Calculated properties

crystal; symmetry; system; functional; remark; result; lab value
ordered InP0.5Sb0.5; R3m; -; GGA-PBEsol; -; density of states at the Fermi level 0.039 states/eV per atom; -
Pb2SnNbO6; P4/mmm; under 9 GPa pressure; revPBE; -; density of states at the Fermi level 0.395 states/eV per atom; -
Zr4In2BO; P-3m1; -; GGA-PBE; -; density of states at the Fermi level 0.444 states/eV per atom; -
face-centered cubic Pt; -; -; LDA; -; "density of states at the Fermi level 1.888 states/eV per atom; mean Fermi velocity 4.265 10⁵ m/s; shear modulus (Hill average) 67.86 GPa; Young's modulus (Hill average) 189.5 GPa; elastic constant C11 373.4 GPa; elastic constant C12 268.4 GPa"; shear modulus 64.2 GPa, Young's modulus 170 GPa (fcc), C11 346.7 GPa (single crystal, 300 K), C12 251 GPa (fcc)
SbBPAs; R3m; -; PBE+D3; -; "density of states at the Fermi level 0.191 states/eV per atom; mean Fermi velocity 6.252 10⁵ m/s"; -
MgCoNi2C; P4/mmm; -; LDA; -; density of states at the Fermi level 0.673 states/eV per atom; -
rock-salt HfC; -; -; revPBE; -; density of states at the Fermi level 0.147 states/eV per atom; -
SnReS3Se; P3m1; at 0.5 GPa; rVV10; -; "density of states at the Fermi level 0.402 states/eV per atom; spin polarisation near the Fermi level 75.47 %; largest spin moment on one atom 0.829 μB"; -
Ru3PtRh2; P3m1; -3% biaxial strain parallel to (0001); GGA-PBE; -; density of states at the Fermi level 1.136 states/eV per atom; -
TiMo; Cmmm; under 4 GPa pressure; rVV10; -; "density of states at the Fermi level 1.166 states/eV per atom; mean Fermi velocity 4.488 10⁵ m/s"; -
Sn2GeC; P3m1; -; LDA; doubtful; "density of states at the Fermi level 0.176 states/eV per atom; mean Fermi velocity 4.419 10⁵ m/s"; -
BaSrTa2O6; P4/mmm; -; LDA; -; density of states at the Fermi level 0.233 states/eV per atom; -
SnSeTe; P3m1; under 2 GPa pressure; PBE+D3(BJ); -; "density of states at the Fermi level 0.493 states/eV per atom; mean Fermi velocity 7.685 10⁵ m/s"; -
CoNiGeSi; P21; -1.5% biaxial strain parallel to (100); GGA-PBE; -; "density of states at the Fermi level 0.481 states/eV per atom; energy relative to the unstrained cell 4.291 meV/atom; mean in-plane stress, positive in tension -3.739 GPa"; -
CuTa2P3F3; Cm; -; r2SCAN+rVV10; doubtful; density of states at the Fermi level 0.333 states/eV per atom; -
VMoSe3S; P3m1; at 3 GPa; PBE+D3(BJ); -; "density of states at the Fermi level 0.280 states/eV per atom; spin polarisation near the Fermi level -21.99 %; largest spin moment on one atom 0.682 μB"; -
ZnSiS3; -; nanosheet, same cell size and shape as CdSiS3; GGA-PBE; -; density of states at the Fermi level 0.228 states/eV per atom; -
Ta3NbC4; Pm-3m; +2.4% biaxial strain in the (001) plane; GGA-PBEsol; -; density of states at the Fermi level 0.348 states/eV per atom; -
Cu3CoNi2P3; Amm2; -0.5% biaxial strain parallel to (010); vdW-DF-C09; -; "density of states at the Fermi level 0.503 states/eV per atom; energy relative to the unstrained cell 0.356 meV/atom; mean in-plane stress, positive in tension -1.107 GPa"; -
CoSb6Te2; P-62m; under 3 GPa pressure; r2SCAN+SOC; -; density of states at the Fermi level 0.607 states/eV per atom; -
AuHgPb8; C222; -; GGA-PBE; doubtful; density of states at the Fermi level 0.437 states/eV per atom; -
Pb2TiRuO6; I4/m; -; GGA-PBE; doubtful; density of states at the Fermi level 0.261 states/eV per atom; -
BaSrNb2O6; P4/mmm; -2.25% biaxial strain parallel to (001); GGA-PBE; -; density of states at the Fermi level 0.254 states/eV per atom; -
Ni2AgSn; Fm-3m; -; LDA; -; "density of states at the Fermi level 0.574 states/eV per atom; mean Fermi velocity 6.145 10⁵ m/s"; -
HfN; P63/mmc; -0.5% biaxial strain parallel to (0001); r²SCAN; -; density of states at the Fermi level 0.269 states/eV per atom; -
MnPdPtNi; Pmmm; under 16 GPa pressure; LDA; -; "density of states at the Fermi level 1.040 states/eV per atom; mean Fermi velocity 2.935 10⁵ m/s; spin polarisation near the Fermi level 13.04 %; largest spin moment on one atom 3.297 μB"; -
CuBiH4; Cmmm; under 4 GPa pressure; LDA; -; density of states at the Fermi level 0.217 states/eV per atom; -
Ta; Fm-3m; -; TPSS; -; "density of states at the Fermi level 1.172 states/eV per atom; mean Fermi velocity 5.785 10⁵ m/s"; -
AlB2; P6/mmm; same cell size and shape as MgB2; GGA-PBE; -; density of states at the Fermi level 0.143 states/eV per atom; -
Hf3NiSi4; Pm; at 7.5 GPa; GGA-PBEsol; -; density of states at the Fermi level 0.463 states/eV per atom; -
ReMoSe2S2; P3m1; -; GGA-PBE; -; density of states at the Fermi level 0.520 states/eV per atom; -
MgCoAu; Amm2; at 5 GPa; GGA-PBEsol; -; "density of states at the Fermi level 0.778 states/eV per atom; spin polarisation near the Fermi level -54.73 %; largest spin moment on one atom 1.542 μB"; -